Calculated properties

With DFT-r2SCAN, we obtain for Ca6In5Al in Cmmm an average QTAIM atomic volume of Ca of 15.5 Å3, an average QTAIM atomic volume of In of 40.5 Å3 and an average QTAIM atomic volume of Al of 38.1 Å3. With r2SCAN+U, we obtain for NaU3O8 in P-62m an energy above the ground-state hull of 16 meV/atom and a crystal density of 8.26 g/cm3.